| formula | system | theory | remark | result |
|---|---|---|---|---|
| bare Rh(111) | surface Rh atom (bonded to 9 Rh, and to N of the adsorbate; 0.1 Å above the adsorbate-free surface's top heavy atom; one of 2 alike) beside the adsorbed product of the step SiMe3(NMe2) → SiMe3* + NMe2*, coverage 1.01 per nm² | r2SCAN on r2SCAN+rVV10 geometries | the product may have lower forms | Bader charge of Rh (ground state) 0.11 e; Bader charge of Rh (with the core hole, counting its charge) -0.01 e |
| Si44O66 model of amorphous SiOₓ with x = 1.5 | one N2 molecule, at one cell's lowest site, centred 3.05 Å from the nearest atom of the undisturbed glass, closest contact N to O 2.95 Å | r2SCAN on r2SCAN+rVV10 geometries | not checked against measurements; the glass is a bond-switching model | solution energy (from the free gas, negative if bound) -0.06 eV |
| gas-phase ligand exchange Rh(EtCp)(cod) + AlH3 → RhH(cod) + AlH2(EtCp) | cod: 1,5-cyclooctadiene | ωB97X-D3(BJ) | - | Rh-H distance (new bond in the first product) 1.59 Å; Rh-H Mayer bond order (new bond in the first product) 0.89; Hirshfeld charge on the Rh in the first product 0.26 e; Al-C distance (new bond in the second product) 2.22 Å; Al-C Mayer bond order (new bond in the second product) 1.87; Hirshfeld charge on the Al in the second product 0.39 e |
| β-Si3N4(0001) with surface densities of 6.0 nm⁻² for NH2 and 6.0 nm⁻² for NH | band of the bend of NH bonded to two Si (the highest in wavenumber of 4 such; one mode per cell) at the reacting site after the step N-H* + SiCl4 → N-SiCl3* + HCl, 1.5 nm² cell | rev-vdW-DF2 | not checked against measurements; the product may have lower forms | infrared intensity (per cell, field normal to the surface) 110 km/mol |
| gaseous Rh(Me-amd)(CO)2 | name: dicarbonyl(N,N'-dimethylacetamidinato)rhodium | binary-encounter-Bethe (BEB) theory on G0W0 levels//ωB97X-D3(BJ) | not checked against measurements | total electron-impact ionization cross section at 8 eV 0.0535 Å²; total electron-impact ionization cross section at 10 eV 0.906 Å²; total electron-impact ionization cross section at 12 eV 2.31 Å²; total electron-impact ionization cross section at 15 eV 4.77 Å²; total electron-impact ionization cross section at 20 eV 10.5 Å²; total electron-impact ionization cross section at 30 eV 19.1 Å² |
| the reaction SiCH3* → CH3* + Si* on Pt(111) | - | rev-vdW-DF2 | this method missed its lab check | activation barrier from the adsorbed reactant 1.57 eV |
| HCOO adsorbed at Ru(0001) with 1.9 nm⁻² of pre-adsorbed chd | 1.59 nm² cell, chd: 1,3-cyclohexadiene | rev-vdW-DF2 | - | net Bader charge on the adsorbate -0.65 e; work function change on adsorption -0.09 eV; highest harmonic wavenumber of the adsorbate 2916 cm-1 |
| unmodified titanium (0001) | ordered monolayer of the thiol C10H5F17S (R-SH → RS* + ½ H2, R = 1H,1H,2H,2H-perfluorodecyl), 3.37 molecules per nm², 1 per cell | BEEF-vdW on rev-vdW-DF2 geometries | this kind of calculation missed its lab check; r2SCAN+rVV10's magnetism here may be an artefact; such changes were mostly too negative; without spin, though the layer may be magnetic | change in work function on coating -1.35 eV |